B11 ZrAg (P4/nmm), -0.5% biaxial strain in the (100) plane; r2SCAN+rVV10; calculated band gap E_g: 0.00 eV
Zn6Bi3As (R-3m); GGA-PBEsol; calculated band gap E_g: 0.00 eV